First-principles data

formula  space group  method  result
As1 Au2 Cu1  No. 123  MS0  atomic volume 15.9 Å3/atom
Ge1 Ru2  No. 189  MACE-MPA-0 (machine-learned potential)  E$_f$ 0.06 eV atom⁻¹